Simulation summary

[DFT (r2SCAN)] BaHf7AsO16 (P1), (2-12) surface: surface energy = 0.92 J/m2
[DFT (r2SCAN)] BaZrGe3O9 (P-6c2), (10-12) surface: surface energy = 1.21 J/m2
[r2SCAN+rVV10] Si2H2S3 (#114), (112) slab: surface energy = 0.16 J/m2
[r2SCAN+rVV10] Cd3Zn2TeSe4 (#44), (010) slab: surface energy = 0.45 J/m2
[DFT (r2SCAN)] Ag13Ga5 (#6), (10-1) slab: surface energy = 0.89 J/m2
[r2SCAN+U+rVV10] α-copper(II) orthovanadate (#2), (011) slab: surface energy = 0.86 J/m2
[r2SCAN+rVV10] Rb3NbTe2Se2 (#42), (001) slab (remark: may be polar): surface energy = 0.33 J/m2
[DFT (r2SCAN)] MnRhGe (Pnma), (210) surface: surface energy = 1.46 J/m2
[r2SCAN+rVV10] Bi5Se8 (#216), (110) slab: surface energy = 0.26 J/m2
[DFT (r2SCAN)] Hf3Zr2Si4 (#92), (211) slab: surface energy = 2.14 J/m2
[r2SCAN+rVV10] Ni2Ir (#71), (101) slab: surface energy = 2.54 J/m2
[r2SCAN+rVV10] wurtzite mercury telluride, (11-20) slab: surface energy = 0.22 J/m2
[r2SCAN+rVV10] MgSn2B2O8 (#2), (110) slab: surface energy = 0.61 J/m2
[DFT (r2SCAN)] HfTi3N (C2/m), (11-1) surface: surface energy = 1.99 J/m2
[r2SCAN+rVV10] AgCuInGaTe4 (I-4), (110) surface: surface energy = 0.44 J/m2
[DFT (r2SCAN)] Ce3Zr5O16 (C222), (221) surface: surface energy = 1.07 J/m2
[DFT-PBEsol] Mn4Si7 (P-4c2), (113) surface, no spin (remark: may be polar): surface energy = 2.65 J/m2
[DFT (r2SCAN)] La2MgNi9 (#160), (0001) slab: surface energy = 1.48 J/m2
[DFT (r2SCAN)] Sc5Pd3 (#123), (103) slab: surface energy = 1.37 J/m2
[r2SCAN+rVV10] MgGa(HPO4)(PO4)·2H2O (#4), (001) slab: surface energy = 0.79 J/m2
[r2SCAN+rVV10] CsAu2Bi2 (#11), (100) slab: surface energy = 0.46 J/m2
[vdW-DF-cx] Zr2TaTe6 (#12), (20-1) slab: surface energy = 0.23 J/m2
[DFT (r2SCAN)] CuZn3InS5 (#1), (010) slab: surface energy = 0.46 J/m2
[DFT (r2SCAN)] ordered Cd0.8Zn0.2Te (#160), (11-26) slab: surface energy = 0.40 J/m2